First-principles data

Within r2SCAN+rVV10, Bi3Sb3F22 (P1) is found to have an energy gain on self-trapping of an excess electron of 1.79 eV, an electron polaron level depth (E_CBM − ε_pol) of 3.54 eV and an electron self-trapping energy at a metal or metalloid site of 1.79 eV.

Within r2SCAN, orthorhombic ZnCdCu₄Ge₂O₈ (Pbcm, no. 57) (remark: no self-trapped carrier was found) is found to have an energy gain on self-trapping of an excess electron of 0.00 eV.

monoclinic MoTl₂O₆ (P2/c, no. 13) was studied in r2SCAN (remark: no self-trapped carrier was found), where its energy gain on self-trapping of an excess electron equals 0.00 eV.

monoclinic TlCd₂O₅B (P2/m, no. 10) was studied in r2SCAN (remark: no self-trapped carrier was found), where its energy gain on self-trapping of an excess electron equals 0.00 eV.

Within r2SCAN, orthorhombic VTaO₅ (Pnma, no. 62) is found to have an energy gain on self-trapping of an excess electron of 0.19 eV and an electron polaron level depth (E_CBM − ε_pol) of 1.07 eV.

Within r2SCAN, orthorhombic NbCa₂SbO₇ (Ima2, no. 46) is found to have an energy gain on self-trapping of an excess electron of 0.37 eV and an electron polaron level depth (E_CBM − ε_pol) of 1.15 eV.

Within r2SCAN, triclinic magnesium pyrovanadate (P1̄, no. 2) is found to have an energy gain on self-trapping of an excess electron of 0.83 eV, an electron polaron level depth (E_CBM − ε_pol) of 1.78 eV and an electron self-trapping energy at a metal or metalloid site of 0.83 eV.

Within r2SCAN, orthorhombic WTl₂O₆ (Aea2, no. 41) (remark: no self-trapped carrier was found) is found to have an energy gain on self-trapping of an excess electron of 0.00 eV.

Within r2SCAN, orthorhombic tin tungstate (Pnma, no. 62) is found to have an energy gain on self-trapping of an excess electron of 0.90 eV, an electron polaron level depth (E_CBM − ε_pol) of 2.30 eV and an electron self-trapping energy at a metal or metalloid site of 0.90 eV.

monoclinic Sn₃GeP₄O₁₆ (P2₁, no. 4) was studied in r2SCAN, where its energy gain on self-trapping of an excess electron equals 1.37 eV, its electron polaron level depth (E_CBM − ε_pol) equals 3.13 eV and its depth of the self-trapped electron level on Sn equals 3.13 eV.

triclinic BiSbClF₇ (P1̄, no. 2) was studied in r2SCAN+rVV10, where its energy gain on self-trapping of an excess electron equals 1.45 eV, its electron polaron level depth (E_CBM − ε_pol) equals 3.39 eV and its electron self-trapping energy at a metal or metalloid site equals 1.45 eV.

Within r2SCAN+rVV10, monoclinic vanadium pentoxide (C2/m, no. 12) is found to have an energy gain on self-trapping of an excess electron of 0.14 eV and an electron polaron level depth (E_CBM − ε_pol) of 0.44 eV.

Within r2SCAN+rVV10, B4O3N2 (Cmcm) is found to have an energy gain on self-trapping of an excess electron of 0.37 eV and an electron polaron level depth (E_CBM − ε_pol) of 2.99 eV.

tetragonal bismuth oxyiodide (P4/nmm, no. 129) was studied in r2SCAN+rVV10 (remark: no self-trapped carrier was found), where its energy gain on self-trapping of an excess electron equals 0.00 eV.

Within r2SCAN, monoclinic TiAlTlGeO₆ (C2, no. 5) is found to have an energy gain on self-trapping of an excess electron of 1.05 eV, an electron polaron level depth (E_CBM − ε_pol) of 2.36 eV and an electron self-trapping energy at a metal or metalloid site of 1.05 eV.

monoclinic Ti₇O₁₁N₂ (C2/m, no. 12) was studied in r2SCAN (remark: no self-trapped carrier was found), where its energy gain on self-trapping of an excess electron equals 0.00 eV.